Computed values

We ran harmonic transition-state theory on RPBE//rev-vdW-DF2 on the elementary step HCHO* + * → HCO* + H* on θ-CuAl2(001) with Al termination and found that its log10 of the forward rate constant in s⁻¹ at 200 °C is -0.3, its log10 of the forward rate constant in s⁻¹ at 300 °C is 2.2, its log10 of the forward rate constant in s⁻¹ at 400 °C is 3.9, its log10 of the site-normalized backward rate constant in s⁻¹ at unit coverages, 300 °C is 5.9 and its log₁₀ of the surface reaction probability per collision from the gas phase at 300 °C is -0.1.
We ran harmonic transition-state theory on rev-vdW-DF2 on the bond-breaking step that turns adsorbed AlH2F into adsorbed AlHF plus hydrogen adatom on Al/Ni-terminated NiAl(110) (remark: this method missed its lab check on barriers) and found that its log10 of the forward rate constant in s⁻¹ at 200 °C is 12.7, its log10 of the forward rate constant in s⁻¹ at 300 °C is 12.8, its log10 of the forward rate constant in s⁻¹ at 400 °C is 12.9, its log10 of the site-normalized backward rate constant in s⁻¹ at unit coverages, 300 °C is 11.0 and its log₁₀ of the surface reaction probability per collision from the gas phase at 300 °C is 0.0.